Simulation summary

| formula | space group | system | method | average DOS within approximately ±0.2 eV of the Fermi level [states/eV per atom] |
|---|---|---|---|---|
| V₈Mo | #139 | (100) surface plane, 13.4 Å thick layer | HISS | 0.819 |